First-principles data

## orthorhombic LuAu<sub>3</sub> (100) surface (Pmmn, no. 59), slab thickness = 9.8 Å
BEEF-vdW results
workfunction: 4.44 eV

## orthorhombic Ti<sub>3</sub>Pt<sub>2</sub>PdZn<sub>2</sub>Al (010) surface (Amm2, no. 38), slab thickness = 12.8 Å
r2SCAN results
workfunction: 4.49 eV

## rhombohedral PtAg<sub>2</sub>Cu<sub>4</sub> (11-20) surface (R3m, no. 160), slab thickness = 5.4 Å
PBEsol results
workfunction: 4.58 eV

## monoclinic Ti<sub>4</sub>AlSb (110) surface (C2/m, no. 12), slab thickness = 13.6 Å
vdW-DF2 results
workfunction: 3.49 eV

## hexagonal BeHfSi (11-20) surface (P6<sub>3</sub>/mmc, no. 194), slab thickness = 7.4 Å
LAK results
workfunction: 4.70 eV

## hexagonal ordered Hf<sub>2</sub>CSi<sub>0.5</sub>Ge<sub>0.5</sub> (11-20) surface (P-6m2, no. 187), slab thickness = 6.5 Å
HSE06 results
remark: doubtful: the cell's symmetry or starting geometry may have kept it from a lower structure
workfunction: 3.28 eV

## Ca4IrZn (C2/c), (001) surface, 11.0 Å film
r2SCAN results
workfunction: 2.88 eV

## hexagonal ZrAu<sub>2</sub>Al (10-10) surface (P6<sub>3</sub>/mmc, no. 194), slab thickness = 3.8 Å
r2SCAN results
workfunction: 4.00 eV

## CaY2Ag6 (P6/mmm), (10-10) surface, 14.0 Å film
HSE06 results
workfunction: 3.73 eV

## δ-platinum dibismuthide (001) surface, slab thickness = 10.4 Å
PBEsol results
workfunction: 4.45 eV

## orthorhombic TiVO<sub>4</sub> (110) surface (Pmma, no. 51), slab thickness = 6.6 Å
PBEsol results
workfunction: 5.14 eV

## orthorhombic V<sub>2</sub>MoSi (110) surface (Ama2, no. 40), slab thickness = 9.6 Å
HSE06 results
workfunction: 4.07 eV

## tetragonal Cu<sub>3</sub>Ge (tricopper germanide) (I4/mmm, no. 139), (100)-oriented surface, slab thickness = 3.7 Å
r2SCAN results
workfunction: 4.33 eV
experiment: Cu3Ge (ε1, orthorhombic, Pmmn): work function = 4.47 eV (film, epitaxial on c-plane sapphire, average, calibrated against HOPG, KPFM)

## tetragonal Rh<sub>4</sub>Al (110) surface (I4/m, no. 87), slab thickness = 4.2 Å
HISS results
workfunction: 4.41 eV

## tetragonal MnPd<sub>3</sub>Al<sub>4</sub> (110) surface (P4/mmm, no. 123), slab thickness = 4.2 Å
r2SCAN+SOC results
workfunction: 4.75 eV

## orthorhombic Sc<sub>6</sub>Ru<sub>5</sub>Co (001) surface (Immm, no. 71), slab thickness = 20.0 Å
HSE06 results
workfunction: 4.10 eV